Q: What does PBE+U give for Eu₂Ni₂Sn (space group P4/mbm)?
A: The energy of formation is -0.2 eV/atom.